First-principles data

trigonal Y2Zn3Sn (P3m1, No. 156) was studied in phonons alone in PBEsol, at 300 K, where its mean free path of electrons at 300 K equals 17.8 nm.

Within phonons alone in PBEsol, at 300 K, tetragonal CsCd2Sb2 (I4/mmm, No. 139) is found to have a mean free path of electrons at 300 K of 5.7 nm.

Within phonons alone in PBEsol, at 300 K, rhombohedral CaTaN2 (R-3m, No. 166) is found to have a mean free path of electrons at 300 K of 2.9 nm.

Within phonons alone in PBEsol, at 300 K, YMgSn (I4/mmm) is found to have a mean free path of electrons at 300 K of 11.8 nm.